formula & theory & remark & ΔE_f [Al(s), CH4(g), NH3(g), H2(g) reference] [eV] \\
\hline
Al(N(CH3)3) adsorbed on Ru(0001) & RPBE//rev-vdW-DF2 & the same calculation in rev-vdW-DF2 missed its lab check & 1.65 \\